Within rMS-RPBEl, YbZn2As2 in P-3m1 (remark: doubtful: it includes the strain energy of another functional's geometry) is found to have an E_form of -0.69 eV atom⁻¹.
Within r²SCAN, V3MoRu12 in Imm2 is found to have an average volume per atom of 13.6 Å³ per atom.